Calculated properties

r²SCAN predicts that Zn2Ga2O5 in Cmcm has a formation energy of -1.83 eV per atom.
r²SCAN+rVV10 gives Zr2ThSe3S3 in P31m a formation energy of -1.77 eV per atom.
r²SCAN gives anatase-type ZrO2 a formation energy of -3.69 eV per atom. When ZrO2 (phase not stated) is measured, the formation enthalpy is -1097.5 kJ/mol (298 K).
r²SCAN gives Os2TcSb6 in Pnnm a formation energy of -0.05 eV per atom.